Simulation summary

SrPd2In(11-20) surface (P6_3/mmc, no. 194), 9.2 Å film / GAM (remark: doubtful: it includes the strain energy of another functional's geometry) / γ_surf: 0.6 J m-2